DFT results

clean (10-10) surface of ruthenium, MoO2Cl2 adsorbed on a full inhibitor layer of (dimethylamino)trimethylsilane (bound by SiMe3(NMe2) → SiC5H14N* + ½ H2; 2.2 per nm²), 0.92 nm² cell, gas at 10 Pa; transition-state theory on rev-vdW-DF2//r2SCAN+rVV10 (remark: not checked against measurements; its electronic state is in doubt; r2SCAN+rVV10's magnetism here may be an artefact; with estimated vibrations); log10 of the equilibrium fractional coverage by the intact molecule, ignoring reactions (400 °C): 0.0
OH-terminated amorphous HfO2 (6.7 OH nm⁻²), reaction Hf(NMe2)4 → HfC8H24N4(H)* (in which the surface's O-H bond parts, with what it took from the surface in brackets; Hf(NMe2)4 = tetrakis(dimethylamido)hafnium) at a full inhibitor layer of FC6H4NH2 (bound by FC6H4NH2 + OH* → C6H5NF* + H2O; 3.3 per nm²), 1.19 nm² cell, gas at 10 Pa; transition-state theory on HSE06-D3(BJ)//r2SCAN+rVV10 (remark: not checked against measurements; one patch of a glass that a learned potential made; the product can fall back, so it assumes a further step that takes 1 s; with estimated vibrations); log10 of the net rate per site in s⁻¹, ignoring competing reactions (150 °C): -14.5; log10 of the net rate per site in s⁻¹, ignoring competing reactions (250 °C): -15.7; log10 of the net rate per site in s⁻¹, ignoring competing reactions (350 °C): -16.5
TiN(111), with a full layer of O in the places of the next N, and H on one O in three, carrying the product of Ru(chd)(CO)3 → Ru(chd)(CO)2* + CO, reaction Ru(chd)(CO)2* + H2 → Ru(chd)(CO)(H2)* + CO, 0.93 nm² cell, gas at 10 Pa; transition-state theory on rev-vdW-DF2//r2SCAN+rVV10 (remark: not checked against measurements; the ligand could probably leave far faster unaided; the saddle may be that of another motion; with estimated vibrations); log10 of the net rate per site in s⁻¹, ignoring competing reactions (150 °C): -17.6; log10 of the net rate per site in s⁻¹, ignoring competing reactions (250 °C): -13.8; log10 of the net rate per site in s⁻¹, ignoring competing reactions (350 °C): -11.1; log10 of the net rate per site in s⁻¹, ignoring competing reactions (450 °C): -9.2
clean (110) surface of tungsten, reaction ZrCp(NMe2)3 → Zr(C5H5)(NMe2)2* + NMe2* (ZrCp(NMe2)3 = (cyclopentadienyl)tris(dimethylamido)zirconium) at a full inhibitor layer of butanethiol (bound by BuSH → C4H9S* + ½ H2; 6.1 per nm²), less one molecule per cell,, 1.48 nm² cell, gas at 10 Pa; transition-state theory on rev-vdW-DF2//r2SCAN+rVV10 (remark: not checked against measurements; a surface atom is drawn up, over an unknown barrier; from a constrained structure, not a true saddle; the final products' energy is unknown; the reference layer relaxed to a lower form; with estimated vibrations); log10 of the net rate per site in s⁻¹, ignoring competing reactions (150 °C): -79.6; log10 of the net rate per site in s⁻¹, ignoring competing reactions (250 °C): -65.7; log10 of the net rate per site in s⁻¹, ignoring competing reactions (350 °C): -56.2
unpassivated a-Al2O3 slab without adsorbates, reaction Ru(tmm)(CO)3 → Ru(tmm)(CO)2* + CO (Ru(tmm)(CO)3 = tricarbonyl(trimethylenemethane)ruthenium) at a full inhibitor layer of (dimethylamino)trimethylsilane (bound by SiMe3(NMe2) → SiC4H12N* + CH3*; 0.9 per nm²), 1.11 nm² cell, gas at 10 Pa; transition-state theory on r2SCAN+rVV10 (remark: not checked against measurements; an unconfirmed saddle; one patch of a glass that a learned potential made; with estimated vibrations); Arrhenius activation energy of the reaction from the adsorbed state (250 °C): 1.62 eV; log10 of the prefactor of the reaction from the adsorbed state in s⁻¹ (250 °C): 12.9; log10 of the rate constant of the reaction from the adsorbed state in s⁻¹ (250 °C): -2.7; log10 of the reverse rate constant in s⁻¹ (250 °C): 9.7; log10 of the reaction probability per collision (250 °C): -12.8
methylated amorphous SiO2 (a model of SiOCH), with 2.8 Si-CH3 and 1.4 OH per nm², carrying the product of O-H* + Ru(dmpd)2 → O-Ru(dmpd)* + Hdmpd, reaction Ru(dmpd)* + H2 → RuH(dmpd)* + H* (with that H on an atom that held the fragment), 1.45 nm² cell; ωB97M-V//r2SCAN+rVV10 (remark: not checked against measurements; one patch of a glass that a learned potential made; the precursor's own reaction is doubtful; the slab may have a lower form); activation barrier (from the adsorbed state): 1.08 eV; transition-state energy (relative to the separated reactants): 0.49 eV; reaction energy (from the separated reactants to the adsorbed products): 0.24 eV
β-Si3N4(0001) with 6.0 Si-H and 6.0 NH per nm², reaction Si-H* + Ru(EtCp)2 → Si-Ru(EtCp)* + EtCpH (Ru(EtCp)2 = bis(ethylcyclopentadienyl)ruthenium), 1.50 nm² cell; ωB97M-V//r2SCAN+rVV10 (remark: not checked against measurements); reaction energy (from the separated reactants to the adsorbed products): 1.54 eV; reaction energy (from the separated reactants to the separated products): 1.99 eV; desorption energy of the gaseous product: 0.44 eV
clean (111) surface of copper, reaction C6H5S* + H2O → PhSH + OH* at a full inhibitor layer of benzenethiol (bound by PhSH → C6H5S* + ½ H2; 5.4 per nm²), 1.48 nm² cell, gas at 10 Pa; transition-state theory on r2SCAN+rVV10 (remark: this method missed its lab check on layers' densities and losses; includes a rearrangement of the surface; the loss may only thin the layer); log10 of the net rate per site in s⁻¹, ignoring competing reactions (150 °C): -5.8; log10 of the net rate per site in s⁻¹, ignoring competing reactions (250 °C): -4.4; log10 of the net rate per site in s⁻¹, ignoring competing reactions (350 °C): -3.5; log10 of the net rate per site in s⁻¹, ignoring competing reactions (450 °C): -2.8
a-MoO3 surface (4.1 OH nm⁻²) representing the native oxide of molybdenum, MoO2Cl2 adsorbed on a full inhibitor layer of acetic acid (bound by AcOH + OH* → C2H3O2* + H2O; 4.1 per nm²), 1.46 nm² cell; ωB97M-V//r2SCAN+rVV10 (remark: not checked against measurements; a structure isn't fully relaxed; one patch of a glass that a learned potential made; the reference layer relaxed to a lower form); molecular adsorption energy (negative if bound): -0.75 eV
clean (110) surface of molybdenum, reaction MoO2Cl2 → MoO2Cl* + Cl* at a full inhibitor layer of CF3C2H4SH (bound by CF3C2H4SH → C3H4SF3* + ½ H2; 5.9 per nm²), 1.54 nm² cell; rev-vdW-DF2//r2SCAN+rVV10 (remark: not checked against measurements; from a constrained structure, not a true saddle; the inhibitors move aside, over an unknown barrier; the top may be a constrained point on the way into the layer); transition-state energy (relative to the separated reactants): 3.19 eV
Si(100)-(2×1) surface with one NH2 and one H per dimer and all NH2 groups aligned on one side of the row, reaction MoO2Cl2 → MoOCl2* + O*, 1.18 nm² cell, gas at 10 Pa; transition-state theory on rev-vdW-DF2//r2SCAN+rVV10 (remark: this method missed its lab check on sticking probabilities; an approximate top, which may be no true saddle; its electronic state is in doubt; with estimated vibrations); log10 of the net rate per site in s⁻¹, ignoring competing reactions (150 °C): 1.3; log10 of the net rate per site in s⁻¹, ignoring competing reactions (250 °C): 0.6; log10 of the net rate per site in s⁻¹, ignoring competing reactions (350 °C): 0.1; log10 of the net rate per site in s⁻¹, ignoring competing reactions (450 °C): -1.4